{"compound": "Y2Co2Zn", "space_group": "Immm", "system": "(100) surface, 8.1 Å film", "method": "r2SCAN", "surface energy [J/m²]": 1.44}
{"compound": "TiSc4N4", "space_group": "I4/m", "system": "(100) slab, slab thickness = 13.9 Å", "method": "OFR2", "remark": "doubtful: it includes the strain energy of another functional's geometry", "surface energy [J/m²]": 2.01}
{"compound": "Cu2NiCo2", "space_group": "R-3m", "system": "(10-11) slab, slab thickness = 8.5 Å", "method": "r2SCAN", "computed band gap [eV]": 0.00}
{"compound": "Mg12PtIn3", "space_group": "P4/mmm", "system": "neutral Pt interstitial, 32-atom cell", "method": "PBEsol", "density of states within about 0.4 eV of the Fermi level [states/eV per atom]": 0.401}
{"compound": "PdEuGe3", "space_group": "I4mm", "method": "PBEsol", "largest spin moment on one atom [μB]": 6.755}
{"compound": "Co4Nb2TiGe4", "space_group": "Imm2", "method": "PBEsol", "volume [Å³ per atom]": 13.5}
{"compound": "ZrTi2Se6", "system": "neutral Ti vacancy in a sheet, 27-atom cell", "method": "HSE06", "computed widest gap near the Fermi level [eV]": 1.258, "computed gap between filled and empty levels [eV]": 1.258}
{"compound": "Zn3PtY3Si2", "space_group": "P-62m", "method": "PBEsol", "remark": "without LO-TO splitting", "highest zone-center phonon frequency [cm⁻¹]": 314}